DFT results

zinc-blende ZnS, Sr at the Zn position (SrZn) by HSE06 → nearest-neighbour distance d_NN of Sr (neighbour: S), charge +1 2.72 Å, off-centre displacement of the Sr atom at charge +1 0.79 Å, nearest-neighbour distance d_NN of Sr (neighbour: S), charge 0 2.67 Å, off-centre displacement of the Sr atom at charge 0 0.11 Å